Simulation summary

Compound & Symmetry & Case & Functional & Remark & Equilibrium log₁₀[c_pair/(c1 c2)] in dilute solution at 100 °C (c1 and c2 for unpaired atoms, all concentrations per host atom) & Equilibrium log₁₀[c_pair/(c1 c2)] in dilute solution at 400 °C (c1 and c2 for unpaired atoms, all concentrations per host atom) \\
\hline
Cu & Fm-3m & Al-Ru pair (Al on Cu's site and Ru on Cu's site), 108-site supercell & DFT (r2SCAN) & not checked against measurements; only an order of magnitude, with no vibrational entropy & 4.6 & 3.1 \\